Calculated properties

* YPSe<sub>4</sub> [P-1], 1 GPa: LDA calculated min. direct gap 1.123 eV
* BaMg<sub>2</sub>S<sub>3</sub> [P-3m1]: HLE17 calculated min. direct gap 2.971 eV
* Y2AgCu [P4/mmm]: r²SCAN volume per atom 22.4 Å³/atom
* VMo<sub>2</sub>AlC<sub>2</sub> [P6<sub>3</sub>/mmc]: HSE06 calculated E<sub>g</sub> 0.00 eV
* Y<sub>2</sub>LuAuZn<sub>2</sub> [P-3m1]: PBEsol formation energy -0.52 eV/atom
* BaBe<sub>2</sub>P<sub>2</sub> [I4/mmm]: mBEEF formation energy -0.85 eV/atom
* Mg<sub>5</sub>PdZn [P4/mmm]: PET-OMat-S (machine-learned potential) formation energy -0.23 eV/atom
* MgCdHg2SeTe3 [Cm]: r²SCAN formation energy -0.52 eV/atom